{"formula": "K3AsS4", "sg": "Pnma", "xc": "HSE06", "calculated energy band gap [eV]": 3.3}
{"formula": "TaRhP", "sg": "No. 62", "xc": "r2SCAN", "11 component of the elastic stiffness tensor in Voigt notation [GPa]": 308, "12 component of the elastic stiffness tensor in Voigt notation [GPa]": 242, "13 component of the elastic stiffness tensor in Voigt notation [GPa]": 194, "22 component of the elastic stiffness tensor in Voigt notation [GPa]": 343, "23 component of the elastic stiffness tensor in Voigt notation [GPa]": 200, "33 component of the elastic stiffness tensor in Voigt notation [GPa]": 415}
{"formula": "LaTeO4F", "sg": "No. 12", "xc": "r2SCAN", "zz component of the La electric-field-gradient tensor in its principal axis system [×10²¹ V/m²]": -8.58, "quadrupole asymmetry parameter for lanthanum": 0.07, "abs(C_Q) for La [MHz]": 42.7, "position of the highest-frequency peak in the lanthanum NQR spectrum [MHz]": 9.16, "zz component of the Te electric-field-gradient tensor in its principal axis system [×10²¹ V/m²]": 7.18, "quadrupole asymmetry parameter for tellurium": 0.65}
{"formula": "Ti2CuZn", "sg": "No. 123", "xc": "r2SCAN", "magnetization [T]": 0.37, "spin polarization of the density of states at the Fermi level [%]": 0.0}
{"formula": "MnGeO", "sg": "No. 8", "xc": "r2SCAN", "average volume per atom [Å^3/atom]": 15}
{"formula": "BaAg2BiAs", "sg": "No. 129", "xc": "r2SCAN+rVV10", "Bi 6p electron count per atom (filled states)": 3.7, "bismuth 6p band centre (filled states only, Fermi level at zero) [eV]": -2.89, "As 4s electron count per atom (filled states)": 1.8, "arsenic 4s band centre (filled states only, Fermi level at zero) [eV]": -10.80, "As 4p electron count per atom (filled states)": 4.5, "arsenic 4p band centre (filled states only, Fermi level at zero) [eV]": -2.52}
{"formula": "C11H12BrClN2O2", "sg": "No. 2", "xc": "r2SCAN+rVV10", "average volume per atom [Å^3/atom]": 11}
{"formula": "SI2O6", "sg": "C2/c", "xc": "HSE06", "calculated smallest direct band-gap energy E_g,dir [eV]": 3.23, "calculated E_g^SOC [eV]": 2.99, "calculated spin-orbit-corrected direct band-gap energy [eV]": 3.12}
{"formula": "Ag4Au2Bi3", "sg": "No. 12", "xc": "r2SCAN", "interband ε_2 at 0.5 eV": 76, "interband ε_2 at 0.75 eV": 55, "interband ε_2 at 1 eV": 43, "interband ε_2 at 1.25 eV": 41, "interband ε_2 at 1.5 eV": 36, "interband ε_2 at 2 eV": 24}
{"formula": "C22H16AgN2O8S8", "sg": "P-1", "xc": "r2SCAN+rVV10", "luminous transmittance T_lum for a 10 nm thin film [%]": 93, "width of the photon-energy range with hyperbolic dispersion [eV]": 0.31, "mean ε2 over 800–2500 nm (interband only, no Drude term)": 0.86}
{"formula": "RaSn5Br12", "sg": "No. 12", "xc": "r2SCAN+rVV10", "zz component of the Ra electric-field-gradient tensor in its principal axis system [×10²¹ V/m²]": 9.55, "quadrupole asymmetry parameter for radium": 0.06}
{"formula": "BaSnOS", "sg": "No. 57", "xc": "r2SCAN+rVV10", "electron DOS effective mass [mₑ]": 1.9, "N_c at room temperature [per cm³]": 6.5e+19, "energy separation to the next conduction band [eV]": 0.03, "effective mass (holes) [mₑ]": 4.0, "m_h* (DOS) [mₑ]": 5.0, "N_v at room temperature [per cm³]": 2.8e+20}